Crystal  Case  Theory  Remark  Result
amorphous indium gallium zinc oxide with an atomic ratio of In:Ga:Zn = 1:3:6  In atom (neighbours O at 2.10, 2.10, 2.11, 2.28 and 2.32 Å; nearest metal Zn at 3.11 Å; 4.26 Å from the defect) at an O vacancy holding one H (charge 0; as H on metal; the missing O was bonded to 1 In, 2 Ga and 1 Zn; nearest metals Zn at 1.7 Å, Ga at 1.9 Å, Ga at 2.3 Å, In at 2.7 Å and Ga at 3.2 Å)  HSE06 on r2SCAN geometries  a learned potential made the glass; it may ionize in a larger cell; this form is never the stable one in HSE06  s contribution to the local spin moment in the PAW sphere 0.011 electrons; p-electron spin moment of the atom within its PAW sphere 0.003 electrons; on-site d spin population (PAW sphere) 0.000 electrons
bare RuAl(110)  ordered monolayer of the amine C18H39N (R-NH2 → RNH2*, R = octadecyl), 3.19 molecules per nm², 2 per cell  optB88-vdW on rev-vdW-DF2 geometries  not checked against measurements; r2SCAN+rVV10's magnetism here may be an artefact  per-molecule reaction energy ΔEr (from the uncoated surface and gaseous reactant, ΔEr < 0 favorable) -3.20 eV
OH-terminated SiO₂(101) (α-cristobalite, single silanols, 4.9 OH nm⁻²)  etch step (*NH)2(*O)SiF + H(g) → (*NH)2SiHF + *O• (H• breaking the Si-O back bond, from the Si side; NH in place of two of the site's O neighbours), A_cell = 1.63 nm²  HSE06-D3(BJ)//r2SCAN+rVV10  this method missed its lab check on barriers; a lower path may exist; semilocal DFT tends to lower or remove radicals' barriers; the saddle may be that of another motion  ΔE‡ relative to the adsorbed reactants 2.26 eV; saddle-point energy relative to the separated-reactant asymptote 2.20 eV; reverse barrier (from the adsorbed state) 1.44 eV; overall barrier height (largest energy of any state relative to any preceding state) 2.26 eV
hydrogen-passivated Si₀.₅Ge₀.₅(100)-2×1 surface (one H on each dimer atom)  C atom (in C4H9O; bonded to 3 H and C; one of 3 alike) of reacted tBuOH (split into C4H9O (on Si) and H (on Ge)), surface coverage 0.82 nm⁻²  r2SCAN on r2SCAN+rVV10 geometries  one random arrangement of the alloy; other products may be lower  Bader atomic charge q(C) in the electronic ground state -0.04 e; C Bader charge (core-hole state, incl. hole charge) -1.11 e; Bader electrons gained by the adsorbate upon core-hole creation (overestimates the charge transfer) 0.10; full span of initial-state C 1s XPS shifts within the set of like atoms (highest − lowest) 0.08 eV
an adlayer of dmap on Al-terminated Ni2Al3(10-11)  1.93 nm² cell, dmap: 1-dimethylamino-2-propoxide  RPBE//rev-vdW-DF2  not checked against measurements  adsorbate formation energy, averaged over the adlayer at 0.5/nm², with respect to CH₄(g), H₂O(g), NH₃(g) and H₂(g) 4.25 eV; adsorbate formation energy, averaged over the adlayer at 1.0/nm², with respect to CH₄(g), H₂O(g), NH₃(g) and H₂(g) 4.36 eV; adsorbate formation energy, averaged over the adlayer at 1.6/nm², with respect to CH₄(g), H₂O(g), NH₃(g) and H₂(g) 4.45 eV; adsorbate formation energy, averaged over the adlayer at 2.1/nm², with respect to CH₄(g), H₂O(g), NH₃(g) and H₂(g) 4.52 eV; adsorbate formation energy, averaged over the adlayer at 2.6/nm², with respect to CH₄(g), H₂O(g), NH₃(g) and H₂(g) 4.88 eV; adsorbate formation energy, averaged over the adlayer at 4.1/nm², with respect to CH₄(g), H₂O(g), NH₃(g) and H₂(g) 5.48 eV
SiH₂Cl₂ on fluorinated MgO(111) carrying 13.1 bridge-bonded F per nm²  coverage 1.09 × 10¹⁴ cm⁻², molecular state  ωB97M-V//r2SCAN+rVV10  not checked against measurements  ΔE_ads (negative means binding) -0.30 eV
amorphous indium gallium zinc oxide with an atomic ratio of In:Ga:Zn = 2:1:3  Zn atom (neighbours O at 1.97, 1.99 and 2.06 Å; H at 1.63 Å; nearest metal Zn at 2.81 Å; 1.63 Å from the defect) at interstitial H (charge -1; as H on metal; nearest metals Zn at 1.6 Å, Zn at 1.7 Å, Zn at 2.8 Å, Zn at 2.8 Å and Ga at 3.0 Å)  r2SCAN ΔSCF  not checked against measurements; a learned potential made the glass; usually not the lowest form at this charge; without the cell's charged background, about 0.2 eV higher per unit of positive charge  ΔEB(Zn 2p) with respect to the pristine-film Zn average 0.18 eV
anatase TiO₂ supercell of 16 formula units with 2 Sc and 1 Mo substituting for Ti  most favorable arrangement found, no external stress  DFT (LDA)  the same calculation in r2SCAN+rVV10 missed its lab check; the rutile cell can't hold a distortion that may lower it; these methods wrongly put other TiO2 phases below rutile  energy difference ΔE relative to the rutile structure -24.3 meV per formula unit
rutile GeO₂  technetium substituting for germanium, charge +2, spin 1/2, about D2h symmetry, nucleus: Ge with 6 O at 1.84 to 1.92 Å, 2.96 Å from the atom with the most spin, mean of 2 alike  DFT-HSE06  the isotropic part lacks core polarization  ⁷³Ge hyperfine principal value A1 (ordered by increasing magnitude) -30.5 MHz; intermediate-magnitude principal value of the ⁷³Ge hyperfine tensor -30.8 MHz; principal component of A(⁷³Ge) with the largest absolute value -34.5 MHz
vacant O site near the interface of SiO₂ on the (001) surface of Si₀.₇₅Ge₀.₂₅ strained to Si  2.0 Å into the amorphous SiO2 from interface 1, total charge 0, reaction: Si-Si + NH3 → Si-NH2 + H-Si  RPBE  one path at one site in one model; an end point may not be fully relaxed; may include a change elsewhere in the stack; more than one step, with one saddle converged; the path dips below its end; not checked against measurements  reverse reaction barrier 0.99 eV
gaseous MoF3(NH2)  name: amidotrifluoromolybdenum  binary-encounter-Bethe (BEB) theory on G0W0 levels//ωB97X-D3(BJ)  not checked against measurements  maximum of the total ionization cross section σ_ion(E) for electron collisions 11.0 Å²; electron energy at the peak of the ionisation cross section 99 eV
bare AlN(10-10)  ordered monolayer of the carboxylic acid C8H8O2 (R-COOH → RCOO* + H*, R = benzyl, H* on a surface anion), 4.32 molecules per nm², 2 per cell  optB88-vdW on rev-vdW-DF2 geometries  not checked against measurements  per-molecule reaction energy ΔEr (from the uncoated surface and gaseous reactant, ΔEr < 0 favorable) -4.65 eV
H-terminated Si(111) (one H per surface Si) after addition of 1.7 HCl per nm²  recoil ejection of H from the surface, T = 0 K, cell area A = 1.15 nm², outward recoil ⊥ surface, outermost H bound to 1 surface Si  DFT-r2SCAN  -  H–Si bond length to the surface before the recoil 1.48 Å; Bader charge on the kicked H atom before the kick -0.61 e
elementary step SiH₂Cl₂* → SiHCl₂* + H* on the Si termination of Mo₃Si(110) at 7.4 nm⁻² Br precoverage  slab cell with a surface area of 1.35 nm²  harmonic transition-state theory on RPBE//rev-vdW-DF2  the saddle has no imaginary mode on a rigid slab; the layer rearranges into a higher form than its reference, and a lower one may exist  log10 of the reactive sticking coefficient at 300 °C, neglecting site blocking by the layer -25.3
pre-reaction complex of the gas-phase protolysis Hf(NH₂)₂F₂ + NH₃ → Hf(NH₂)₃F + HF  singlet spin state  PW6B95-D3(BJ)//ωB97X-D3(BJ)  not checked against measurements  ΔH(298 K) relative to separated reactants -73.1 kJ/mol
[Mo(H₂O)₆]³⁺(aq) + C₃H₂O₄²⁻(aq) ⇌ [Mo(C₃H₂O₄)(H₂O)₄]⁺(aq) + 2 H₂O  ligand, in any protonation state: malonate  r2SCAN-D4/SMD//B3LYP-D4 with no outer waters  the same calculation in ωB97M-V/SMD missed its lab check; the method's mean absolute error on like measurements is 10.1 log units  log K for binding at 25 °C 25.4